Calculated properties

Compound  Symmetry  Functional  Formation energy [eV/atom]
Cd$_2$Ge$_2$P$_3$Sb  C2, no. 5  PET-OMat-S+D3(BJ) (machine-learned potential)  0.00